DFT results

formula  observed  theory  remark  result
O-terminated diamond (111)/TaSi2 interface  -  r2SCAN with HSE06 band edges  this method failed its lab check  n-type barrier height 2.65 eV; p-type barrier height 2.65 eV
4H-SiC (000-1)/Pt3Ga interface  -  r2SCAN with HSE06 band edges  this method failed its lab check  n-type barrier height 1.21 eV; p-type barrier height 1.92 eV
hexagonal WN (0001)/perovskite YScO3 (110) contact  -  r2SCAN+rVV10 with HSE06 band edges  this method failed a lab check: a barrier's change between two metals on one substrate  n-type barrier height 2.48 eV; p-type barrier height 3.82 eV
cubic FeCo (110)/tetragonal GeO2 (110) contact  -  r2SCAN+rVV10 with HSE06 band edges  this method failed a lab check: a barrier's change between two metals on one substrate  n-type barrier height 0.67 eV; p-type barrier height 3.08 eV
Pm-3m HoHg(110) on F-43m InSb(110)  -  r2SCAN+rVV10 with HSE06 band edges  this method failed a lab check: a barrier's change between two metals on one substrate; 4f levels left out  n-type barrier height -0.24 eV; p-type barrier height 0.33 eV
AlGaN2 (0001)/CaGe interface  -  r2SCAN with HSE06 band edges  this method failed its lab check  n-type barrier height 1.14 eV; p-type barrier height 3.05 eV
Ir (111) bonded to Sr-terminated SrHfO3 (010)  -  r2SCAN+rVV10 with HSE06 band edges  -  n-type barrier height 2.87 eV
InGaP2 (001)/Zr5Ge3 interface  -  r2SCAN with HSE06 band edges  this method failed its lab check  n-type barrier height 0.79 eV; p-type barrier height 0.95 eV
Si (001)/Sr5Si3 interface, with segregated F  -  r2SCAN with HSE06 band edges  this method failed its lab check  n-type barrier height 0.35 eV; p-type barrier height 0.77 eV
Nb on GaN(0001)  Nb on GaN: Schottky barrier for electrons 0.63 eV (n-type, ideality factor 1.5)  r2SCAN with HSE06 band edges  this method failed its lab check  n-type barrier height -0.04 eV; p-type barrier height 3.19 eV
Pb on 6H-SiC(0001)  -  r2SCAN with HSE06 band edges  this method failed its lab check  n-type barrier height 1.13 eV; p-type barrier height 1.78 eV
Si (110)/ErSi interface, with segregated Sc  -  r2SCAN with HSE06 band edges  this method failed its lab check; 4f levels left out  n-type barrier height 0.41 eV; p-type barrier height 0.70 eV
Pt (001) bonded to α-silicon nitride-structured Si3N4 (0001)  -  r2SCAN+rVV10 with HSE06 band edges  -  n-type barrier height 4.35 eV
monolayer GeS contacted by Ti (11-20)  -  r2SCAN+rVV10 with HSE06 band edges  the sheet didn't stay whole; this method failed a lab check: a barrier's change between two contacts, against spectra  n-type barrier height 1.554 eV; p-type barrier height 0.846 eV
Pm-3m FeRh(100) on R-3m Sr2NI(11-20)  -  r2SCAN+rVV10 with HSE06 band edges  this method failed a lab check: a barrier's change between two metals on one substrate  n-type barrier height 1.32 eV; p-type barrier height 1.48 eV
Au (111) bonded to Sr-terminated SrZrO3 (101)  -  r2SCAN+rVV10 with HSE06 band edges  -  n-type barrier height 2.87 eV